Q: What does optB88-vdW//rev-vdW-DF2 give for SiH₃Br* → SiH₃* + Br* on Si-terminated C54-TiSi₂(111) (17.6 preadsorbed Si/nm²) (A = 1.36 nm²) (remark: not checked against measurements; the surface itself rearranges; the layer rearranges into a lower form than its reference; the layer has a lower arrangement that the search missed; the search may have missed a lower arrangement of the layer)?
A: The reaction energy (each species adsorbed separately) is -1.82 eV.

Task: estimate the rev-vdW-DF2//r²SCAN+rVV10 result for the reaction SiMe2(NMe2)2 → C6H17N2Si* + H* (by C-H scission; SiMe2(NMe2)2 = bis(dimethylamino)dimethylsilane) on bare Cu(111) (0.88 nm² cell) (remark: not checked against measurements).
Answer: reaction energy (from the separated reactants to the adsorbed products, with the surface annealed) -0.07 eV

Q: What does rev-vdW-DF2 give for RuCl₂(CO)₃* + H* → RuCl(CO)₃* + HCl* on Ru(0001) (remark: this method puts whole depositions too far uphill)?
A: The reaction energy (each species adsorbed separately) is 1.11 eV.

Task: estimate the r²SCAN+rVV10//rev-vdW-DF2 result for the reaction NH3* → NH2* + H* on Mo(110) (remark: not checked against measurements).
Answer: reaction energy (each species adsorbed separately) -0.90 eV

Q: What does RPBE//r²SCAN+rVV10 give for the reaction iPrOH → C3H7O* + H* (by C-H scission; iPrOH = isopropanol) on bare W(110) (1.13 nm² cell) (remark: not checked against measurements)?
A: The reaction energy (from the separated reactants to the adsorbed products) is -0.31 eV.

Q: What does RPBE//rev-vdW-DF2 give for the splitting of surface-bound RhI into adsorbed rhodium and iodine atoms on Rh(111) (remark: this method puts whole depositions too far uphill)?
A: The reaction energy (each species adsorbed separately) is 0.04 eV.

Q: What does RPBE//rev-vdW-DF2 give for loss of one H atom from adsorbed TaHBr₄ to the surface, forming TaBr₄* and H*, on Al-terminated Al₃Ta(110) (remark: this method puts whole depositions too far uphill)?
A: The reaction energy (each species adsorbed separately) is 0.06 eV.

Task: estimate the RPBE//r²SCAN+rVV10 result for the etch step (*O)3Si(CH3) + HF(g) → (*O)3SiF + CH4(g) (HF replacing CH3) on amorphous SiO2 with 4.1 Si-CH3 per nm² (starting geometry around one Si atom: Si-O bonds of 1.62, 1.64 and 1.67 Å, Si-C bond of 1.85 Å, in a cell of 1.45 nm²) (remark: not checked against measurements; may include the release of crowding strain; one patch of a glass that a learned potential made; one site of one small amorphous model).
Answer: reaction energy (from the separated reactants to the separated products) -1.66 eV, reaction energy (from the separated reactants to the adsorbed products, before desorption) -1.62 eV and desorption energy of the gaseous product -0.04 eV

Task: estimate the RPBE//rev-vdW-DF2 result for the MoO(a) → Mo(a) + O(a) dissociation step on the Si-terminated (112) facet of tetragonal MoSi₂ (remark: this method puts whole depositions too far uphill).
Answer: reaction energy (each species adsorbed separately) 0.57 eV

Task: estimate the optB88-vdW//rev-vdW-DF2 result for the reaction Al(N(CH3)2)2I* → Al(N(CH3)2)I* + N(CH3)2* on Al-terminated θ-CuAl2(001) (remark: this method puts whole depositions too far uphill).
Answer: reaction energy (each species adsorbed separately) 0.21 eV

Task: estimate the optB88-vdW//rev-vdW-DF2 result for the reaction MoH* → Mo* + H* on Mo/N-terminated β-Mo2N(001) (remark: this method puts whole depositions too far uphill).
Answer: reaction energy (each species adsorbed separately) 0.23 eV

Q: What does optB88-vdW//rev-vdW-DF2 give for POF₃* → PF₃* + O* on Ir(111) (remark: not checked against measurements)?
A: The reaction energy (each species adsorbed separately) is -0.75 eV.

Q: What does RPBE//rev-vdW-DF2 give for the loss of one H atom from adsorbed CNH₂ to the N/Ti-terminated TiN(100) surface, leaving CNH* and H* (remark: not checked against measurements)?
A: The reaction energy (each species adsorbed separately) is 0.28 eV.

Q: What does r²SCAN+rVV10//rev-vdW-DF2 give for the SiF₃CH₃* → CH₃* + SiF₃* reaction on nickel-terminated δ-Ni₂Si(100) (axes b < a < c) (remark: not checked against measurements)?
A: The reaction energy (each species adsorbed separately) is -0.26 eV.

Q: What does rev-vdW-DF2//r²SCAN+rVV10 give for the reaction EtOH → OEt* + H* (by O-H scission; EtOH = ethanol) on amorphous TiO₂ surface with an OH density of 4.1 nm⁻² (supercell area of 1.46 nm²) (remark: not checked against measurements; one patch of a glass that a learned potential made)?
A: The reaction energy (from the separated reactants to the adsorbed products) is -0.65 eV.